Compound, Symmetry, System, Functional, Remark, Result
Gd-substituted m-phase HfO2 (P21/c) with a Gd cation fraction of 6.25% and a compensating O-vacancy fraction of 1.56%, -, "epitaxially strained to the (111) plane of the polar phase at -2% biaxial strain, in its own lowest-energy orientation, single Hf30Gd2O63 SQS", r²SCAN+rVV10, the monoclinic phase is strongly distorted, volumetric mass density 10.084 g/cm³; effective polar-mode frequency 294 1/cm
palladium monosilicide, Pnma, "antisite mixing between the sublattices, long-range order parameter S = 0.75, with 1 fully ordered and 0 fully disordered", GGA-PBEsol, "a cell changed shape, which a film might not allow", crystallographic density Dx 7.57 g/cm³; (V − V_perfect)/V_perfect at equal number of lattice sites (uncertainty ≥ 0.5 pp) 1.5 %
structurally amorphous W80P20, -, amorphized by a melt-quench cycle, GGA-PBEsol, a learned potential made the glass, density d 16.8 g/cm³
t-phase ZrO2 (space group P42/nmc) with 6.25 cation% Gd and 6.25 cation% Nb, -, "fully relaxed, single Zr28Gd2Nb2O64 SQS", r²SCAN+rVV10, -, volumetric mass density 6.245 g/cm³; effective polar-mode frequency 220 1/cm
amorphous Ti37Al27C36, -, without spin, PBEsol on rescaled r²SCAN cells, not checked against measurements; a learned potential made the glass, mass density (ρm) 3.96 g/cm³
tetragonal Hf0.5Zr0.5O2 (P42/nmc) whose cation sites are 3.12% La and 3.12% Ga and whose O sites are 1.56% vacant for charge compensation, -, "fully relaxed, single Hf15Zr15LaGaO63 SQS", r²SCAN+rVV10, -, volumetric mass density 8.146 g/cm³
t-ZrO2:Yb (P42/nmc) with 6.25% Yb on the cation sublattice and 1.56% charge-compensating V_O on the O sublattice, -, "fully relaxed, single Zr30Yb2O63 SQS", r²SCAN+rVV10, -, volumetric mass density 6.317 g/cm³; effective polar-mode frequency 227 1/cm
niobium trialuminide, I4/mmm, "vacancies created by randomly removing Nb atoms, D0_22 phase, defects on 48% of Nb sites, or 12.0 per 100 total sites", GGA-PBEsol, "a cell changed shape, which a film might not allow", crystallographic density Dx 3.52 g/cm³; (V − V_perfect)/V_perfect at equal number of lattice sites (uncertainty ≥ 0.5 pp) -2.6 %
solid Ga(Me)3, -, "molecular crystal, space group C2/c, Z = 8 in the primitive cell", rev-vdW-DF2, -, mass per unit volume 1.515 g/cm³; length of the crystallographic unique axis 6.127 Å; lowest Γ-point optical phonon wavenumber 22 1/cm
"Hf0.5Zr0.5O2:Nb,N (P21/c monoclinic) with 12.5% cation-site Nb and 6.25% anion-site N", -, "fully relaxed, single Hf14Zr14Nb4O60N4 SQS", r²SCAN+rVV10, -, volumetric mass density 7.796 g/cm³; effective polar-mode frequency 346 1/cm
wurtzite ZnO containing 25 at.% cadmium relative to total cations, -, "(0001) film, +1% biaxial strain, one Zn36Cd12O48 SQS", r²SCAN+rVV10, -, volumetric mass density 6.068 g/cm³; effective polar optical phonon frequency in the plane normal to c 382 1/cm; effective polar phonon frequency parallel to c 345 1/cm
tetragonal (P42/nmc) Hf0.5Zr0.5O2 with Al on 9.38% of the cation sites and P on 9.38% of the cation sites, -, "stress-free, one quasi-random Hf13Zr13Al3P3O64 cell", r²SCAN+rVV10, "the tetragonal cell is distorted, and is tetragonal only on average", volumetric mass density 7.471 g/cm³; effective polar-mode frequency 289 1/cm